compound  space group  method  result  measured
Fe3CoBa4O11  P4/mmm  r²SCAN  crystal density 6.33 g/cm3; cohesive energy Ec 5.25 eV/atom; N(EF) 0.25 per eV per atom  -
TcFeF6  P-1  r2SCAN+U  crystal density 4.23 g/cm3; energy above the convex hull of competing phases -75 meV/atom  -
Ir4Os2Pa2B  I4/mmm  r²SCAN  crystal density 19.08 g/cm3; cohesive energy Ec 7.80 eV/atom; N(EF) 0.454 per eV per atom  -
Zr3Hf2N  P6_3/mmc  r²SCAN  crystal density 9.19 g/cm3; cohesive energy Ec 6.40 eV/atom; N(EF) 0.88 per eV per atom  -
YbMgSc2O5  Cmcm  GGA-PBE  crystal density 5.82 g/cm3; energy above the convex hull of competing phases 19 meV/atom; cohesive energy Ec 6.19 eV/atom; N(EF) 0.21 per eV per atom  -
IrW2B6  Cmcm  GGA-PBE  crystal density 12.20 g/cm3; energy above the convex hull of competing phases -15 meV/atom; cohesive energy Ec 7.18 eV/atom; N(EF) 0.18 per eV per atom  -
Rh3Te8  R-3  r²SCAN  crystal density 8.02 g/cm3; energy above the convex hull of competing phases -10 meV/atom; cohesive energy Ec 3.53 eV/atom; N(EF) 0.30 per eV per atom  -
OsScLaKO6  P1  r²SCAN  crystal density 6.64 g/cm3; energy above the convex hull of competing phases 1 meV/atom; cohesive energy Ec 6.05 eV/atom  -
(H3O)Na3(SO4)2·H2O  P1  r²SCAN  crystal density 2.28 g/cm3; energy above the convex hull of competing phases 29 meV/atom; cohesive energy Ec 4.00 eV/atom  -
cesium tetrathiotungstate (Cs2WS4)  Cmc2_1  r2SCAN+rVV10  crystal density 4.11 g/cm3; energy above the convex hull of competing phases 40 meV/atom; cohesive energy Ec 4.36 eV/atom  -
MoSi2O5(AsO4)  P21/c  r2SCAN+U  crystal density 3.65 g/cm3  -
PaO2I  P-3m1  r2SCAN+rVV10  crystal density 8.04 g/cm3; energy above the convex hull of competing phases 84 meV/atom; cohesive energy Ec 6.53 eV/atom  -
barium oxide (BaO)  Cmcm  r²SCAN  crystal density 5.78 g/cm3; energy above the convex hull of competing phases 28 meV/atom; cohesive energy Ec 5.17 eV/atom  BaO (Fm-3m): cohesive energy = 5.0837 eV per atom (0 K); BaO (halite, Fm-3m): density = 6.09 g/cm³ (calculated from molar volume)
LiCu2P  Cmcm  r²SCAN  crystal density 4.88 g/cm3; cohesive energy Ec 3.51 eV/atom; N(EF) 0.283 per eV per atom  -
TiPdF8  Imm2  r²SCAN  crystal density 4.05 g/cm3; energy above the convex hull of competing phases 11 meV/atom; cohesive energy Ec 4.06 eV/atom  -
Na7O2I3  I4/mmm  r²SCAN  crystal density 3.48 g/cm3; energy above the convex hull of competing phases 0 meV/atom; cohesive energy Ec 2.86 eV/atom  -
VCsN2  C2/c  r2SCAN+rVV10  crystal density 3.98 g/cm3; energy above the convex hull of competing phases 166 meV/atom; cohesive energy Ec 4.69 eV/atom  -
Cu6BaAs2  P4/mmm  r2SCAN+rVV10  crystal density 7.42 g/cm3; energy above the convex hull of competing phases 18 meV/atom; cohesive energy Ec 4.02 eV/atom; N(EF) 0.33 per eV per atom  -
Al6C3N2  R-3m  r²SCAN  crystal density 3.15 g/cm3; cohesive energy Ec 5.58 eV/atom  density = 3.076 g/cm³ (X-ray density, X-ray diffraction)
Fe9Ti3Si4  Pm-3m  GGA-PBE  crystal density 6.94 g/cm3; energy above the convex hull of competing phases 17 meV/atom; cohesive energy Ec 5.47 eV/atom; N(EF) 0.24 per eV per atom  -
InSCl  P2_1/m  r²SCAN  crystal density 3.86 g/cm3; energy above the convex hull of competing phases 33 meV/atom; cohesive energy Ec 3.24 eV/atom  -
Cs3TaTe4  P-421c  GGA-PBE  crystal density 4.44 g/cm3; energy above the convex hull of competing phases -68 meV/atom; cohesive energy Ec 3.33 eV/atom  -
Co3Fe8O16  P2  r2SCAN+U  crystal density 5.01 g/cm3; energy above the convex hull of competing phases 68 meV/atom  -
Sr2AuTaO6  I4/m  r²SCAN  crystal density 7.88 g/cm3; energy above the convex hull of competing phases 127 meV/atom; cohesive energy Ec 5.66 eV/atom  -
CaPt4Be4  I4/mmm  r²SCAN  crystal density 11.44 g/cm3; energy above the convex hull of competing phases 81 meV/atom; cohesive energy Ec 5.20 eV/atom; N(EF) 0.27 per eV per atom  -
V3Be  Pm-3n  GGA-PBE  crystal density 5.48 g/cm3; cohesive energy Ec 4.97 eV/atom; N(EF) 1.38 per eV per atom  -
Y2YbBaO5  Cmcm  GGA-PBE  crystal density 6.67 g/cm3; energy above the convex hull of competing phases 33 meV/atom; cohesive energy Ec 6.22 eV/atom; N(EF) 0.35 per eV per atom  -
Th2GeO2  P-3m1  r²SCAN  crystal density 9.46 g/cm3; energy above the convex hull of competing phases 142 meV/atom; cohesive energy Ec 7.03 eV/atom  -
FeTaScSi2  C2/m  r²SCAN  crystal density 7.57 g/cm3; energy above the convex hull of competing phases 97 meV/atom; cohesive energy Ec 5.78 eV/atom; N(EF) 0.28 per eV per atom  -
Ga2Co7Nb4Ge2  P-42_1m  r²SCAN  crystal density 8.81 g/cm3; energy above the convex hull of competing phases 90 meV/atom; cohesive energy Ec 5.12 eV/atom; N(EF) 0.15 per eV per atom  -
AlBeV6  Pm-3  GGA-PBE  crystal density 5.42 g/cm3; energy above the convex hull of competing phases 66 meV/atom; cohesive energy Ec 4.98 eV/atom; N(EF) 1.85 per eV per atom  -
Y2Li3AsP2  R-3m  r2SCAN+rVV10  crystal density 3.85 g/cm3; energy above the convex hull of competing phases 20 meV/atom; cohesive energy Ec 4.29 eV/atom  -